DFT results

monoclinic B4As3P (space group Cm)
functional: RPA@r²SCAN
mixing enthalpy with respect to P63mc BAs and P63mc BP: 15.71 meV per atom

monoclinic B2AsP (space group Cm)
functional: optB86b-vdW
mixing enthalpy with respect to P63mc BAs and P63mc BP: 16.60 meV per atom